Calculated properties

According to LDA, HfVGe (I4/mmm) (remark: doubtful: it includes the strain energy of another functional's geometry) has a formation energy from the elements of -0.64 eV/atom. At the r²SCAN+D3(BJ) level, ZrSeS2 (Pm) shows a formation energy from the elements of -1.41 eV/atom. According to PBEsol, rhombohedral Ni3S2 has a formation energy from the elements of -0.47 eV/atom. As measured, Ni3S2 (R32) has a formation enthalpy of -203 kJ/mol (trigonal, 298 K). At the PBEsol level, ZnO shows a formation energy from the elements of -1.46 eV/atom. Experiment gives it a formation enthalpy of -350.5 kJ/mol (wurtzite, 298.15 K).